{"compound": "trigonal Bi₃AmCe₂", "space_group": "P3̄m1, trigonal", "method": "r²SCAN+rVV10", "electronic density of states at the Fermi level N(EF) [per eV per atom]": 1.27}
{"compound": "monoclinic ScNaCl₄", "space_group": "C2/c, monoclinic", "method": "r²SCAN + SOC", "valence-band spin splitting [meV]": 0.00, "valence-band spin-splitting constant [eV Å]": 0.00, "CB spin splitting [meV]": 0.00, "SOC-induced spin-splitting parameter α (conduction band) [eV Å]": 0.00}
{"compound": "hexagonal Rh₆WV", "space_group": "P6̄m2, hexagonal", "method": "r2SCAN", "DOS at EF with SOC [per eV per atom]": 0.60, "cohesive energy including spin-orbit coupling [eV atom⁻¹]": 5.82}
{"compound": "trigonal Cu₂LaBaGe₂", "space_group": "P3̄m1, trigonal", "method": "r2SCAN", "wavelength of the reflectance dip [nm]": 520, "reflectivity at the dip [%]": 26}
{"compound": "Sc2Pd3Ga5", "space_group": "Cmc21", "method": "r2SCAN", "calculated energy band gap [eV]": 0.00}
{"compound": "triclinic C₁₅H₁₉ClN₂Pd", "space_group": "P1̄, triclinic", "method": "r²SCAN+rVV10", "principal component of the electric field gradient at the chlorine site [×10²¹ V/m²]": 14.2, "ηQ(Cl)": 0.18, "magnitude of e²qQ/h at the Cl site [MHz]": 28.0, "highest pure quadrupole resonance frequency of chlorine [MHz]": 14.1}
{"compound": "monoclinic NpSrRb₂Te₄", "space_group": "P2/m, monoclinic", "method": "r²SCAN+rVV10", "VBM-referenced center of mass of the occupied Te 5s partial DOS [eV]": -9.81, "tellurium 5p occupation number per atom": 4.9, "VBM-referenced center of mass of the occupied Te 5p partial DOS [eV]": -1.39}
{"compound": "orthorhombic CdAg₂SiTe₂Se₂", "space_group": "Fmm2, orthorhombic", "method": "r²SCAN+rVV10", "shear elastic modulus [GPa]": 13.3, "modulus of elasticity in tension [GPa]": 36.6, "Poisson's ratio (μ)": 0.38, "density ρ [g/cm3]": 5.69, "modulus of hydrostatic compression [GPa]": 51.2, "universal elastic anisotropy index": 0.68}